Computed values

A Zn atom (bonded to 4 O; 2.22 Å from the defect) at an O vacancy (charge +2; the missing O was bonded to 2 In and 2 Zn; nearest metals In at 2.2 Å, Zn at 2.2 Å, In at 2.4 Å, Zn at 2.5 Å and Zn at 3.2 Å) in a-In-Zn-O (cation ratio In:Zn = 1:5) was studied in DFT (r2SCAN) (remark: not checked against measurements; a learned potential made the glass; the structure isn't a minimum in HSE06; without the cell's charged background, about 0.2 eV higher per unit of positive charge; with the core hole its sign may differ), where its initial-state Zn 1s binding-energy shift (relative to its element's mean in the defect-free film) equals 0.27 eV and its initial-state Zn 1s binding-energy shift (relative to the same atom without the defect) equals 0.31 eV. A Zn atom (bonded to 4 O and 1 H; to 4 O without the defect; 1.72 Å from the defect) at interstitial H (charge -1; as H on metal; nearest metals Zn at 1.7 Å, Zn at 1.7 Å, Zn at 3.1 Å, Zn at 3.1 Å and Zn at 3.3 Å) in non-crystalline In–Ga–Zn oxide with [In]:[Ga]:[Zn] = 1:3:6 was studied in DFT (r2SCAN) (remark: not checked against measurements; a learned potential made the glass; usually not the lowest form at this charge; without the cell's charged background, about 0.2 eV higher per unit of positive charge; with the core hole its sign may differ), where its initial-state Zn 1s binding-energy shift (relative to its element's mean in the defect-free film) equals 0.02 eV and its initial-state Zn 1s binding-energy shift (relative to the same atom without the defect) equals -0.04 eV. Within DFT (r2SCAN), a Zn atom (bonded to 3 O and 1 H; to 4 O without the defect; 1.78 Å from the defect) at an O vacancy holding one H (charge +1; as H on metal; the missing O was bonded to 2 Ga and 1 Zn; nearest metals Zn at 1.9 Å, Ga at 2.0 Å, Ga at 3.1 Å, Zn at 3.3 Å and Zn at 3.5 Å) in a-Ga-Zn-O (cation ratio Ga:Zn = 1:1) (remark: not checked against measurements; a learned potential made the glass; without the cell's charged background, about 0.2 eV higher per unit of positive charge; with the core hole its sign may differ) is found to have an initial-state Zn 1s binding-energy shift (relative to its element's mean in the defect-free film) of 0.98 eV and an initial-state Zn 1s binding-energy shift (relative to the same atom without the defect) of 0.75 eV. Within DFT (r2SCAN), a Zn atom (bonded to 4 O; 3.17 Å from the defect) at an O vacancy holding two H (charge 0; as two H on metals; the missing O was bonded to 1 In, 1 Ga and 1 Zn; nearest metals Zn at 2.1 Å, Ga at 2.2 Å, In at 2.6 Å, Ga at 2.8 Å and Zn at 3.1 Å) in non-crystalline In–Ga–Zn oxide with [In]:[Ga]:[Zn] = 1:4:1 (remark: not checked against measurements; a learned potential made the glass; with the core hole its sign may differ) is found to have an initial-state Zn 1s binding-energy shift (relative to its element's mean in the defect-free film) of 0.24 eV and an initial-state Zn 1s binding-energy shift (relative to the same atom without the defect) of -0.03 eV. Within DFT (r2SCAN), a Zn atom (bonded to 5 O; to 4 O without the defect; 3.99 Å from the defect) at an O vacancy with one H 2.9 Å away (charge -1; as H on metal; the missing O was bonded to 1 In and 3 Zn; the metals nearest to the vacant site are Zn at 1.5 Å, Zn at 1.6 Å, Zn at 1.9 Å, In at 2.7 Å and In at 2.9 Å) in a-In-Zn-O (cation ratio In:Zn = 1:2) (remark: not checked against measurements; a learned potential made the glass; metals trap two of the electrons, and in HSE06 such forms are almost never as stable as charge +1; without the cell's charged background, about 0.2 eV higher per unit of positive charge; with the core hole its sign may differ) is found to have an initial-state Zn 1s binding-energy shift (relative to its element's mean in the defect-free film) of -0.06 eV and an initial-state Zn 1s binding-energy shift (relative to the same atom without the defect) of -0.26 eV. Within DFT (r2SCAN), a Zn atom (with a share of the trapped electrons; neighbours O at 1.96, 1.98 and 2.23 Å; nearest metal Zn at 2.42 Å; 2.22 Å from the defect) at interstitial H (charge -1; as a hydroxyl; nearest metals Zn at 2.2 Å, Zn at 2.3 Å, Zn at 2.3 Å, Zn at 2.4 Å and Zn at 2.5 Å) in a-Ga-Zn-O (cation ratio Ga:Zn = 1:5) (remark: not checked against measurements; a learned potential made the glass; it may ionize in a larger cell; metals trap two of the electrons, and in HSE06 such forms are almost never as stable as charge +1; without the cell's charged background, about 0.2 eV higher per unit of positive charge; with the core hole its sign may differ) is found to have an initial-state Zn 1s binding-energy shift (relative to its element's mean in the defect-free film) of 0.78 eV and an initial-state Zn 1s binding-energy shift (relative to the same atom without the defect) of 0.81 eV. Within DFT (r2SCAN), a Zn atom (bonded to 4 O; 3.75 Å from the defect) at interstitial H (charge -1; as a hydroxyl; nearest metals Zn at 2.3 Å, Zn at 2.4 Å, In at 3.0 Å, Ga at 3.0 Å and In at 3.0 Å) in a-InGaZnO4 cooled at a rate of 270 × 10¹² K/s (remark: not checked against measurements; a learned potential made the glass; metals trap two of the electrons, and in HSE06 such forms are almost never as stable as charge +1; without the cell's charged background, about 0.2 eV higher per unit of positive charge; with the core hole its sign may differ) is found to have an initial-state Zn 1s binding-energy shift (relative to its element's mean in the defect-free film) of -0.11 eV and an initial-state Zn 1s binding-energy shift (relative to the same atom without the defect) of -0.11 eV. A Zn atom (bonded to 4 O; 2.83 Å from the defect) at interstitial H (charge -1; as H on metal; nearest metals Zn at 1.7 Å, Ga at 1.8 Å, Ga at 2.7 Å, Zn at 2.8 Å and Zn at 3.0 Å) in amorphous Ga-Zn oxide (Ga:Zn = 1:2) was studied in DFT (r2SCAN) (remark: not checked against measurements; a learned potential made the glass; usually not the lowest form at this charge; includes a lasting rearrangement of the glass; without the cell's charged background, about 0.2 eV higher per unit of positive charge; with the core hole its sign may differ), where its initial-state Zn 1s binding-energy shift (relative to its element's mean in the defect-free film) equals -0.21 eV and its initial-state Zn 1s binding-energy shift (relative to the same atom without the defect) equals 0.07 eV. Within DFT (r2SCAN), a Zn atom (bonded to 5 O; to 4 O without the defect; 2.39 Å from the defect) at interstitial H (charge +1; as a hydroxyl; nearest metals Zn at 2.4 Å, In at 2.5 Å, Zn at 2.5 Å, Ga at 2.6 Å and Zn at 2.7 Å) in amorphous In-Ga-Zn oxide (In:Ga:Zn = 3:2:1) (remark: not checked against measurements; a learned potential made the glass; without the cell's charged background, about 0.2 eV higher per unit of positive charge; with the core hole its sign may differ) is found to have an initial-state Zn 1s binding-energy shift (relative to its element's mean in the defect-free film) of 0.41 eV and an initial-state Zn 1s binding-energy shift (relative to the same atom without the defect) of 0.24 eV. Within DFT (r2SCAN), a Zn atom (bonded to 5 O; to 4 O without the defect; 3.82 Å from the defect) at an O vacancy (charge 0; the missing O was bonded to 3 Ga; nearest metals Ga at 1.6 Å, Ga at 2.5 Å, Zn at 2.6 Å, Ga at 2.6 Å and Ga at 3.3 Å) in non-crystalline In–Ga–Zn oxide with [In]:[Ga]:[Zn] = 1:3:2 (remark: not checked against measurements; a learned potential made the glass; with the core hole its sign may differ) is found to have an initial-state Zn 1s binding-energy shift (relative to its element's mean in the defect-free film) of 0.10 eV and an initial-state Zn 1s binding-energy shift (relative to the same atom without the defect) of -0.16 eV. Within DFT (r2SCAN), a Zn atom (bonded to 4 O; 3.52 Å from the defect) (the higher in shift of 2 such) at interstitial H (charge -1; as a hydroxyl; nearest metals Zn at 2.2 Å, Zn at 2.4 Å, Zn at 2.5 Å, Zn at 2.5 Å and Zn at 2.6 Å) in a-In-Zn-O (cation ratio In:Zn = 1:3) (remark: not checked against measurements; a learned potential made the glass; it may ionize in a larger cell; metals trap two of the electrons, and in HSE06 such forms are almost never as stable as charge +1; without the cell's charged background, about 0.2 eV higher per unit of positive charge; with the core hole its sign may differ) is found to have an initial-state Zn 1s binding-energy shift (relative to its element's mean in the defect-free film) of 0.21 eV and an initial-state Zn 1s binding-energy shift (relative to the same atom without the defect) of -0.32 eV. A Zn atom (bonded to 4 O; 3.37 Å from the defect) at interstitial H (charge -1; as H on metal; nearest metals Ga at 1.6 Å, In at 2.1 Å, In at 2.9 Å, Zn at 3.4 Å and Ga at 3.7 Å) in non-crystalline In–Ga–Zn oxide with [In]:[Ga]:[Zn] = 2:1:3 was studied in DFT (r2SCAN) (remark: not checked against measurements; a learned potential made the glass; usually not the lowest form at this charge; includes a lasting rearrangement of the glass; without the cell's charged background, about 0.2 eV higher per unit of positive charge; with the core hole its sign may differ), where its initial-state Zn 1s binding-energy shift (relative to its element's mean in the defect-free film) equals 0.27 eV and its initial-state Zn 1s binding-energy shift (relative to the same atom without the defect) equals 0.09 eV. A Zn atom (bonded to 4 O; 3.88 Å from the defect) at interstitial H (charge -1; as H on metal; nearest metals In at 1.9 Å, In at 2.0 Å, In at 2.2 Å, In at 3.0 Å and Zn at 3.3 Å) in amorphous In-Zn oxide (In:Zn = 2:1) was studied in DFT (r2SCAN) (remark: not checked against measurements; a learned potential made the glass; usually not the lowest form at this charge; includes a lasting rearrangement of the glass; without the cell's charged background, about 0.2 eV higher per unit of positive charge; with the core hole its sign may differ), where its initial-state Zn 1s binding-energy shift (relative to its element's mean in the defect-free film) equals 0.29 eV and its initial-state Zn 1s binding-energy shift (relative to the same atom without the defect) equals 0.01 eV. A Zn atom (bonded to 4 O; 3.89 Å from the defect) at an O vacancy holding one H (charge +1; as H on metal; the missing O was bonded to 2 Ga and 1 Zn; nearest metals Ga at 1.6 Å, Zn at 2.4 Å, Ga at 2.4 Å, Ga at 3.1 Å and Ga at 3.1 Å) in amorphous Ga-Zn oxide (Ga:Zn = 2:1) was studied in DFT (r2SCAN) (remark: not checked against measurements; a learned potential made the glass; without the cell's charged background, about 0.2 eV higher per unit of positive charge; with the core hole its sign may differ), where its initial-state Zn 1s binding-energy shift (relative to its element's mean in the defect-free film) equals -0.38 eV and its initial-state Zn 1s binding-energy shift (relative to the same atom without the defect) equals 0.21 eV. A Zn atom (bonded to 4 O; 3.70 Å from the defect) at an O vacancy (charge +2; the missing O was bonded to 2 In and 1 Ga; nearest metals Ga at 1.8 Å, In at 2.4 Å, In at 2.6 Å, Zn at 3.2 Å and In at 3.5 Å) in non-crystalline In–Ga–Zn oxide with [In]:[Ga]:[Zn] = 5:1:6 was studied in DFT (r2SCAN) (remark: not checked against measurements; a learned potential made the glass; without the cell's charged background, about 0.2 eV higher per unit of positive charge; with the core hole its sign may differ), where its initial-state Zn 1s binding-energy shift (relative to its element's mean in the defect-free film) equals -0.20 eV and its initial-state Zn 1s binding-energy shift (relative to the same atom without the defect) equals -0.03 eV. A Zn atom (bonded to 5 O; 2.06 Å from the defect) at an O vacancy with one H 4.0 Å away (charge -1; as H on metal; the missing O was bonded to 2 In and 2 Zn; the metals nearest to the vacant site are Ga at 1.6 Å, In at 1.6 Å, Zn at 2.1 Å, Ga at 3.2 Å and Zn at 3.4 Å) in non-crystalline In–Ga–Zn oxide with [In]:[Ga]:[Zn] = 3:1:1 was studied in DFT (r2SCAN) (remark: not checked against measurements; a learned potential made the glass; it may ionize in a larger cell; metals trap two of the electrons, and in HSE06 such forms are almost never as stable as charge +1; without the cell's charged background, about 0.2 eV higher per unit of positive charge; with the core hole its sign may differ), where its initial-state Zn 1s binding-energy shift (relative to its element's mean in the defect-free film) equals -0.18 eV and its initial-state Zn 1s binding-energy shift (relative to the same atom without the defect) equals -0.32 eV. A Zn atom (neighbours O at 2.01, 2.04, 2.07, 2.15 and 2.27 Å; nearest metal Zn at 2.68 Å) in a-In-Zn-O (cation ratio In:Zn = 5:1) (melt-quench model no. 3, without defects) was studied in DFT (r2SCAN) (remark: not checked against measurements; a learned potential made the glass), where its initial-state Zn 1s binding-energy shift (relative to its element's mean in the defect-free film) equals 0.10 eV.